DFT results

| Compound | Functional | ΔS of reaction at 1 bar and 298 K [J/(mol K)] | Zero-point energy correction to the reaction enthalpy [kJ mol⁻¹] |
|---|---|---|---|
| ligand redistribution Si(CH3)2(OCH3)2(g) + Al(CH3)3(g) → Si(CH3)3(OCH3)(g) + Al(CH3O)(CH3)2(g) | ωB97X-D3(BJ) | 6.2 | 3.2 |